According to HSE06, C in an interstitial position in monoclinic hafnia in P2₁/c, no. 14 (net spin 1 μB at charge +3 and 0 μB at charge +2, in a metastable form at charge +3) (remark: one charge is never the lowest (negative U); the host also self-traps holes; such barriers missed their lab check, and real ones can be far lower) has a hole capture barrier E_b (classical, CCD, initial charge state q = +2) of 0.04 eV and a hole capture barrier from Marcus theory (initial charge state +2) of 0.06 eV.
At the HSE06 level, Zn on Si's site in diamond cubic Si in Fd-3m (net spin 1 μB at charge -1 and 0 μB at charge -2) (remark: the carrier changes its orbital on the way; this level is far from its measurements; from an extrapolated curve; such barriers missed their lab check, and real ones can be far lower) shows a hole capture barrier E_b (classical, CCD, initial charge state q = -2) of 0.65 eV.
At the HSE06 level, As at the O position in β-gallium(III) oxide (on the O site with 4 Ga neighbours at a mean 2.01 Å, net spin 0 μB at charge +5 and 1 μB at charge +4) (remark: it has rearranged away from the named sites; the same atoms are lower as another defect; one charge is never the lowest (negative U); an unsure charge correction; the carrier changes its orbital on the way; from an extrapolated curve; such barriers missed their lab check, and real ones can be far lower) shows a classical electron-capture energy barrier from the crossing of the configuration-coordinate curves, initial charge +5 of 0.00 eV and a Marcus barrier for conduction-band electron capture by the +5 charge state of 0.00 eV.
According to HISS, Ge at the N position in beta-silicon nitride (on the N site with 3 Si neighbours at a mean 1.74 Å, net spin 0 μB at charge +3 and 1 μB at charge +2, in a metastable form at charge +2) (remark: it has rearranged away from the named sites; one charge is never the lowest (negative U); such barriers missed their lab check, and real ones can be far lower) has a hole capture barrier E_b (classical, CCD, initial charge state q = +2) of 0.02 eV and a hole capture barrier from Marcus theory (initial charge state +2) of 0.00 eV.